Calculations on hexagonal GeSi2C3 (space group P6_3mc) (constrained to the TiSi2C3 lattice) with PBEsol yield a calculated band gap of 1.8 eV. With HSE06@PBE, we obtain for hexagonal GeC (space group P6_3/mmc) a calculated band gap of 0.7 eV.